Calculated properties

We ran non-SCC DFTB (tight binding) on 24R-silicon carbide (R3m) (+2.4% [11̄00] uniaxial strain, lateral dimensions fixed) and found that its E(ε) − E(0) is 7.819 meV atom⁻¹ and its uniaxial stress σ (positive in tension) is 9.181 GPa. We ran PET-OMat-S (machine-learned potential) on Ge₅Si₂C (P3m1) ((0001)-plane biaxial strain: +1%, cell clamped out of plane) and found that its E(ε) − E(0) is 2.207 meV atom⁻¹ and its direction-averaged in-plane stress σip (positive for tension) is 1.738 GPa. When CdZnSeTe (P3m1) (-3% uniaxial deformation along [11̄00]) is calculated with DFT-PBE, the E(ε) − E(0) is 4.331 meV atom⁻¹ and the uniaxial stress σ (positive in tension) is -1.508 GPa. When W2MoS3Se3 (Cm) (-0.8% biaxial strain in the (001) plane) is calculated with GFN1-xTB (tight binding), the E(ε) − E(0) is 1.032 meV atom⁻¹ and the direction-averaged in-plane stress σip (positive for tension) is -1.178 GPa. We ran PET-OMat-S (machine-learned potential) on L10 FeNi (P4/mmm) ((001)-plane biaxial strain: +2%, cell clamped out of plane) and found that its E(ε) − E(0) is 9.420 meV atom⁻¹ and its direction-averaged in-plane stress σip (positive for tension) is 6.492 GPa. When FePt₂Cu (Pmmm) (+1% uniaxial deformation along [010]) is calculated with CHGNet 0.3.0 (machine-learned potential), the E(ε) − E(0) is 0.174 meV atom⁻¹ and the uniaxial stress σ (positive in tension) is 0.393 GPa. We ran PET-OMat-S (machine-learned potential) on TlAl₂CAs (P4mm) (under biaxial strain of +3% in the (001) plane) and found that its E(ε) − E(0) is 15.18 meV atom⁻¹ and its direction-averaged in-plane stress σip (positive for tension) is 3.752 GPa. We ran DFT-r2SCAN on ε-FeSi (P213) (-0.8% biaxial strain in the (001) plane) and found that its E(ε) − E(0) is 2.246 meV atom⁻¹ and its direction-averaged in-plane stress σip (positive for tension) is -4.144 GPa. We ran DFT-PBE on Na₂TaNbO₆ (P4/mmm) (under biaxial strain of -3% in the (001) plane) and found that its E(ε) − E(0) is 37.14 meV atom⁻¹ and its direction-averaged in-plane stress σip (positive for tension) is -16.71 GPa. When GeSi₂N₄ (Pm) ((001)-plane biaxial strain: +1.6%, cell clamped out of plane) is calculated with PET-MAD-S 1.6 (machine-learned potential), the E(ε) − E(0) is 9.215 meV atom⁻¹ and the direction-averaged in-plane stress σip (positive for tension) is 8.085 GPa. When TiTaRuCo5 (Pmm2) (-1% biaxial strain in the (100) plane) is calculated with MACE-MPA-0 (machine-learned potential), the E(ε) − E(0) is 2.090 meV atom⁻¹ and the direction-averaged in-plane stress σip (positive for tension) is -2.744 GPa. When Mg₃Se₂Te (P3m1) ((0001)-plane biaxial strain: +1.5%, cell clamped out of plane) is calculated with WC, the E(ε) − E(0) is 4.023 meV atom⁻¹ and the direction-averaged in-plane stress σip (positive for tension) is 1.446 GPa. We ran r2SCAN+rVV10 on BaMg₂Bi₂ (P3̄m1) ((0001)-plane biaxial strain: +3%, cell clamped out of plane) and found that its E(ε) − E(0) is 15.98 meV atom⁻¹ and its direction-averaged in-plane stress σip (positive for tension) is 2.348 GPa. When anatase TiO2 (I41/amd) (+1% uniaxial strain along [110]) is calculated with DFT-PBE, the E(ε) − E(0) is 0.559 meV atom⁻¹ and the uniaxial stress σ (positive in tension) is 1.621 GPa. When Si3Ge5 (P-43m) (-0.5% biaxial strain in the (001) plane) is calculated with Tersoff (force field), the E(ε) − E(0) is 0.520 meV atom⁻¹ and the direction-averaged in-plane stress σip (positive for tension) is -0.777 GPa. When an atomically thin sheet of WVS₄ (+0.8% equibiaxial in-plane strain) is calculated with SevenNet-0 (machine-learned potential), the E(ε) − E(0) is 1.691 meV atom⁻¹ and the average in-plane stress (tensile positive) is 1.157 N/m. We ran DFT (LDA) on LaYO₃ (lanthanum yttrium oxide) (P3m1) (-1.2% uniaxial deformation along [11̄00]) and found that its E(ε) − E(0) is 0.500 meV atom⁻¹ and its uniaxial stress σ (positive in tension) is -0.952 GPa. We ran DFT-r2SCAN on GaAlAsBi (Pmm2) (-1% uniaxial deformation along [001]) and found that its E(ε) − E(0) is 0.544 meV atom⁻¹ and its uniaxial stress σ (positive in tension) is -0.611 GPa. When RuAu₄ (R3̄m) (under biaxial strain of -0.75% in the (0001) plane) is calculated with DFT-PBE (remark: doubtful), the E(ε) − E(0) is 1.372 meV atom⁻¹. When MgZnO2 (P3m1) (+3.6% uniaxial strain along [0001]) is calculated with DFT-PBE, the E(ε) − E(0) is 6.201 meV atom⁻¹ and the uniaxial stress σ (positive in tension) is 4.913 GPa. When GaAlSb2 (P3m1) (+2% biaxial strain in the (11-20) plane) is calculated with MACE-MPA-0 (machine-learned potential), the E(ε) − E(0) is 7.031 meV atom⁻¹ and the direction-averaged in-plane stress σip (positive for tension) is 1.857 GPa. We ran PET-MAD-S 1.6+D3(BJ) (machine-learned potential) on ordered GaP₀.₆As₀.₄ (R3m) (under biaxial strain of -1.2% in the (0001) plane) and found that its E(ε) − E(0) is 3.378 meV atom⁻¹ and its direction-averaged in-plane stress σip (positive for tension) is -2.183 GPa. We ran SevenNet-l3i5+D3(BJ) (machine-learned potential) on AuTeI (P2₁/c) (under biaxial strain of -1.5% in the (010) plane) (remark: doubtful: it relaxed to a cell whose proportions differ from the given one's by over 8%) and found that its E(ε) − E(0) is 1.403 meV atom⁻¹ and its direction-averaged in-plane stress σip (positive for tension) is -0.515 GPa. We ran DFT-PBEsol on a sheet of BiTeCl (-1.6% uniaxial strain along a shortest lattice vector) and found that its E(ε) − E(0) is 1.543 meV atom⁻¹ and its uniaxial stress (tension positive) is -0.483 N/m.